DFT results

transition-state theory on r2SCAN+rVV10 gives bis(ethylcyclopentadienyl)ruthenium adsorbed on a full inhibitor layer of diethyl disulfide (bound by Et2S2 → 2 C2H5S*; 2.8 per nm²) on bare (100) face of TiN (lateral cell area 1.78 nm², under 10 Pa of gas) (remark: not checked against measurements; its electronic state is in doubt; with estimated vibrations) a log10 of the equilibrium fractional coverage by the intact molecule, ignoring reactions (250 °C) of -8.9. optB88-vdW//r2SCAN+rVV10 gives the reaction [C6H6N]* + GaCl3 → Cl* + [C6H6N]GaCl2 at a full inhibitor layer of aniline (bound by aniline + OH* → C6H6N* + H2O; 4.2 per nm²), less one molecule per cell, on non-crystalline HfO2 with 6.7 surface OH groups per square nanometer (surface cell area 1.19 nm²) (remark: not checked against measurements; in the adsorbed product the ligand only bridges to the surface; one patch of a glass that a learned potential made) a reaction energy (from the separated reactants to the adsorbed products) of -0.99 eV. HSE06-D3(BJ)//r2SCAN+rVV10 gives (cyclopentadienyl)tris(dimethylamido)hafnium adsorbed on a full inhibitor layer of octylphosphonic acid (bound by OctPO3H2 + OH* → PC8H18O3* + H2O; 4.1 per nm²) on non-crystalline SiO2 with 4.1 surface OH groups per square nanometer (surface cell area 1.45 nm²) (remark: not checked against measurements; one patch of a glass that a learned potential made; the slab has a lower form) a molecular adsorption energy (negative if bound) of -0.68 eV. transition-state theory on optB88-vdW//r2SCAN+rVV10 gives MoOCl4 adsorbed on a full inhibitor layer of butanethiol (bound by BuSH → C4H9S* + ½ H2; 6.1 per nm²), less one molecule per cell, on bare W(110) surface (surface cell area 1.48 nm²) (remark: not checked against measurements; the reference layer relaxed to a lower form; with estimated vibrations) a Arrhenius activation energy of molecular desorption (400 °C) of 3.47 eV, a log10 of the rate constant of molecular desorption in s⁻¹ (250 °C) of -15.5, a log10 of the rate constant of molecular desorption in s⁻¹ (400 °C) of -8.0 and a log10 of the rate constant of molecular desorption in s⁻¹ (550 °C) of -3.3. transition-state theory on optB88-vdW//r2SCAN+rVV10 gives the reaction C3H8ClSi* → CH2* + C2H6ClSi* at a full inhibitor layer of chlorotrimethylsilane (bound by SiMe3Cl → SiC3H8Cl* + ½ H2; 2.5 per nm²) on bare Ru(0001) surface (surface cell area 1.57 nm²) (remark: r2SCAN+rVV10 missed its lab check on layers' densities and losses; faster ways of decomposing weren't searched; some of the layer's molecules broke further as it was packed; the product can fall back, so it assumes a further step that takes 1 s; the products may lie far above their lowest places; with estimated vibrations) a log10 of the net rate per site in s⁻¹, ignoring competing reactions (150 °C) of 2.0, a log10 of the net rate per site in s⁻¹, ignoring competing reactions (250 °C) of 1.4, a log10 of the net rate per site in s⁻¹, ignoring competing reactions (350 °C) of 1.0 and a log10 of the net rate per site in s⁻¹, ignoring competing reactions (450 °C) of 0.7.